Simulation summary

compound; symmetry; method; formation energy from the elements [eV/atom]
BaNF; C2/m, monoclinic; r2SCAN; -2.38